We ran GFN1-xTB (tight binding) on SiGe3 in R3m, No. 160 ((0001) plane strained biaxially by +3%, remaining dimensions unchanged) (remark: without LO-TO splitting) and found that its highest Γ-point phonon frequency is 293 cm⁻¹.
We ran PBEsol on Y2In3Ga3As8 in P3m1, No. 156 and found that its formation energy is -0.37 eV atom⁻¹.
When Ta2CrMnCo2 in C2/m, No. 12 is calculated with r2SCAN (remark: doubtful), the formation energy is -0.08 eV atom⁻¹.
We ran HSE06 on SnAlSe in P4/nmm and found that its formation energy is 0.03 eV atom⁻¹.
When SrCa2LaNi in P4/mmm, No. 123 (-0.75% (100) biaxial strain) is calculated with MS1, the cell volume per atom is 36.6 Å3/atom.
When HfNb2CN2 in I4mm is calculated with optPBE-vdW, the cell volume per atom is 11.5 Å3/atom.
We ran LDA on ThSi2-type YSi2 in I41/amd and found that its electronic DOS in a window of about ±0.2 eV centered on the Fermi energy is 0.410 states/eV per atom.
When TaMo3Se7Te in P3m1, No. 156 (at a pressure of 4.5 GPa) is calculated with SCAN+rVV10, the electronic DOS in a window of about ±0.4 eV centered on the Fermi energy is 0.228 states/eV per atom.
We ran MN12-SX on AlTe (aluminum monotelluride) in R-3m, No. 166 and found that its calculated bandgap energy is 1.83 eV.
When zinc-blende indium phosphide in F-43m, No. 216 is calculated with PBEsol, the aggregate compressional wave velocity VP is 4.768 km/s, the speed of sound (shear waves, polycrystal) is 2.587 km/s and the Debye temperature from elastic wave velocities is 292.3 K. Experiment gives it a longitudinal speed of sound of 5.16 km/s, a transverse speed of sound of 3.1 km/s (zincblende, 300 K) and a Debye temperature of 321 K.
When NaGaH2 in Cmcm is calculated with HSE06, the calculated direct gap Eg,dir is 1.973 eV.
When V8Pt in I4/mmm is calculated with HSE06, the electronic DOS in a window of about ±0.2 eV centered on the Fermi energy is 0.718 states/eV per atom.
We ran optB86b-vdW on Ba2Cu3S5 in Cmmm, No. 65 ((001) plane strained biaxially by +3%, remaining dimensions unchanged) and found that its electronic DOS in a window of about ±0.2 eV centered on the Fermi energy is 0.380 states/eV per atom.
We ran PBEsol on LaC in I-43m and found that its formation energy is 0.71 eV atom⁻¹.
When MoB3 (molybdenum triboride) in R-3m, No. 166 (+1.6% (0001) biaxial strain) is calculated with r2SCAN, the electronic DOS in a window of about ±0.2 eV centered on the Fermi energy is 0.115 states/eV per atom, the strain energy is 8.770 meV/atom and the mean in-plane normal stress in the tension-positive convention is 9.384 GPa.
When Ta2HfW3 in Cmmm, No. 65 (in the Ta2NbW3 lattice) is calculated with HSE06, the calculated bandgap energy is 0.00 eV.
When orthorhombic calcium metagermanate perovskite (-0.75% (100) biaxial strain) is calculated with r²SCAN+D3(BJ), the minimum optical phonon frequency ω_min at the Γ point (imaginary modes negative) is 153.5 cm⁻¹, the mean electronic dielectric constant ε∞ is 4.019 and the n∞ (orientational average) is 2.005.
We ran PBEsol on InAlPAs in P3m1, No. 156 and found that its formation energy is -0.32 eV atom⁻¹.
We ran r2SCAN on In3GaSeS3 in Pm, No. 6 ((001) plane strained biaxially by -3%, remaining dimensions unchanged) and found that its minimum optical phonon frequency ω_min at the Γ point (imaginary modes negative) is 43.63 cm⁻¹.
When TaTiSn2C4 in P3m1, No. 156 is calculated with PET-OMat-S (machine-learned potential), the formation energy is 0.41 eV atom⁻¹.
When RhCu7 in P4/mmm, No. 123 is calculated with r²SCAN+SOC, the electronic DOS in a window of about ±0.2 eV centered on the Fermi energy is 0.419 states/eV per atom.
We ran HSE12 on MgGaAlSeS2Te in P1, No. 1 (+0.8% (001) biaxial strain) and found that its calculated direct gap Eg,dir is 3.327 eV, its strain energy is 0.466 meV/atom and its mean in-plane normal stress in the tension-positive convention is 0.363 GPa.
We ran PBEsol on Bi3SbO2Te4 in Cm, No. 8 (remark: without LO-TO splitting) and found that its highest Γ-point phonon frequency is 505 cm⁻¹.
We ran PBEsol on kesterite-type CZTSe (shear strain of +1.5% between the [110] and [001] directions) and found that its strain energy is 0.555 meV/atom and its shear stress is 0.531 GPa.
We ran HSEsol on WV in Pm-3m, No. 221 (remark: without LO-TO splitting) and found that its highest Γ-point phonon frequency is 297 cm⁻¹.
When LiNi2P2 in I4/mmm, No. 139 (+4.5% (001) biaxial strain) is calculated with PET-OMat-S (machine-learned potential), the minimum optical phonon frequency ω_min at the Γ point (imaginary modes negative) is 107.3 cm⁻¹.
We ran r2SCAN on SrYScTe4 in P2/m, No. 10 (+0.8% (001) biaxial strain) (remark: without LO-TO splitting) and found that its highest Γ-point phonon frequency is 220 cm⁻¹.
We ran r2SCAN on Sc2FeCuCo4C2 in I4/mmm, No. 139 (remark: doubtful: the cells may be in different spin or electronic states, so their differences needn't come from the stated change) and found that its formation energy is -0.07 eV atom⁻¹.
When Cs2MgH4 in I4/mmm, No. 139 (-2.4% (100) biaxial strain) is calculated with PBEsol, the static relative permittivity is 8.9.
We ran rMS-RPBEl on Ti3Co2Cu in P4/mmm (-1.5% biaxial strain in the (001) plane) and found that its calculated bandgap energy is 0.00 eV.
We ran r²SCAN+SOC on WMoRu5Ir in Amm2, No. 38 and found that its calculated bandgap energy is 0.00 eV.
We ran r²SCAN+rVV10+SOC on LaLi5F8 in I-4m2, No. 119 (remark: doubtful: it includes the strain energy of another functional's geometry) and found that its formation energy is -3.46 eV atom⁻¹.